Computed values

When CC(CF₃)O* dissociation into CF₃CO* and C* on Rh(100) is calculated with optB88-vdW//rev-vdW-DF2 (remark: the same calculation in rev-vdW-DF2 missed its lab check), the forward activation barrier from the adsorbed reactant is 0.79 eV.
When the decomposition of Ni(CH₂CHCH₂)₂* to Ni(CH₂CHCH₂)* + CH₂CHCH₂* on Si-terminated NiSi₂(111) with an overlayer of 15.6 Si atoms nm⁻² (1.15 nm² cell) is calculated with rev-vdW-DF2 (remark: this method missed its lab check on clean surfaces' barriers), the forward activation barrier from the adsorbed reactant is 0.13 eV, the E_TS − E(gas-phase reactant) is -1.85 eV and the coverage-induced shift of the transition-state energy from its clean-surface value, both relative to the gas phase is 0.89 eV.
When CH₃CH(CH₃)OH(ads) → CH₃C(CH₃)OH(ads) + H(ads) on Ru(0001) at a CH₂CHCH₂ precoverage of 2.9 nm⁻² (1.02 nm² cell) is calculated with RPBE//rev-vdW-DF2 (remark: the reactant is unbound in this method, so this means little), the forward activation barrier from the adsorbed reactant is 1.40 eV.
We ran optB88-vdW//rev-vdW-DF2 on *CF₂O → *CFO + *F over Ir(100) (remark: the same calculation in rev-vdW-DF2 missed its lab check) and found that its forward activation barrier from the adsorbed reactant is 0.05 eV and its E_TS − E(gas-phase reactant) is -0.65 eV.
When (CH₃)₂NNH₂* dissociating to N(CH₃)₂* + NH₂* on Mo(110) carrying 2.3 preadsorbed (Cp) per square nanometre (1.75 nm² cell) is calculated with RPBE//rev-vdW-DF2 (remark: the reactant is unbound in this method, so this means little), the forward activation barrier from the adsorbed reactant is 0.32 eV.
When the reaction Cu(dmap)2* → Cu(CH3N(CH3)CH2CH(CH2)O)(dmap)* + H* on Al-terminated θ-CuAl2(001) precovered with 1.6 dmap per nm² (1.83 nm² cell, dmap: 1-dimethylamino-2-propoxide) is calculated with rev-vdW-DF2 (remark: this method missed its lab check on clean surfaces' barriers; the layer rearranges into a higher form than its reference, and a lower one may exist; the surface itself rearranges), the forward activation barrier from the adsorbed reactant is 1.95 eV.
When the reaction Al(N(CH3)2)(dmap)* → Al(dmap)* + N(CH3)2* on Al/Cu-terminated η2-CuAl(001) (axes b < c < a) (dmap: 1-dimethylamino-2-propoxide) is calculated with RPBE//rev-vdW-DF2, the forward activation barrier from the adsorbed reactant is 0.98 eV.
When H atom transfer from adsorbed CH₂CNH to the Al-terminated NiAl(100) surface, leaving CH₂CN* is calculated with RPBE//rev-vdW-DF2, the forward activation barrier from the adsorbed reactant is 1.40 eV and the E_TS − E(gas-phase reactant) is -1.19 eV.